Simulation summary

rhombohedral NbAl2SrO6 [R32, no. 155] by LDA → computed band gap Eg 0.00 eV
TiSiO4 [F-43m], at 1.5 GPa by HSE06 → computed band gap Eg 5.99 eV
monoclinic In4GeO8 [C2/m, no. 12] by LAK → computed band gap Eg 1.89 eV
tetragonal SnPbSe2 [P4mm, no. 99] by LDA → computed band gap Eg 0.00 eV